r2SCAN with a full core hole gives the O atom (of those within 4 Å) whose 1s level changes most at an O vacancy (charge 0) in a-InGaZnO₄ at a low density of 4.75 g/cm³ (remark: such values missed their lab check; a learned potential made the glass; some sites aren't minima in HSE06; some sites include a lasting rearrangement of the glass) a site-averaged O K-edge XANES onset energy (32 sites, 0.25 Mb cross-section criterion, 1 eV broadening, energy scale aligned with the measured ZnO peak) of 531.38 eV, a lower end of the range of oxygen K-edge onsets across 32 sites (defined at 0.25 Mb, 1 eV spectral broadening, energy axis calibrated with the measured ZnO peak) of 530.36 eV, a photon energy at which the O K-edge absorption cross-section rises to 0.25 Mb (highest of 32 sites, 1 eV broadening, calibrated on the experimental ZnO peak) of 532.58 eV, a SD (1σ) of the O K-edge XANES onset energy over 32 sites of 0.49 eV, a mean O K-edge onset energy of the 5 sites coordinated by 2 In and 1 Ga (at a cross section of 0.25 Mb, 1 eV broadening, aligned to the experimental ZnO peak) of 531.56 eV and a mean O K-edge onset energy of the 5 sites coordinated by 2 In and 1 Zn (at a cross section of 0.25 Mb, 1 eV broadening, aligned to the experimental ZnO peak) of 530.97 eV.